amorphous InGaO_x (In/Ga = 1/1), O atom (bonded to 1 In and 2 Ga; 3.72 Å from the defect) at an O vacancy (charge +2; the missing O was bonded to 2 In and 1 Ga; nearest metals In at 2.1 Å, Ga at 2.5 Å, In at 2.6 Å, In at 3.2 Å and In at 3.3 Å)
functional: HSE06 on r2SCAN geometries
remark: such values missed their lab check; a learned potential made the glass; includes a lasting rearrangement of the glass
quadrupole coupling C_Q of ¹⁷O: 5.61 MHz